## ZrIr2Si(001) surface (Cmcm, no. 63), 13.8 Å slab
r2SCAN+SOC results
work function: 4.50 eV